First-principles data

## gaseous Co2(CO)8⁻, doublet, rearranged, anion of: dicobalt octacarbonyl
ωB97X-D3(BJ) results
Co–Co distance: 3.046 Å
shortest Co–C distance: 1.782 Å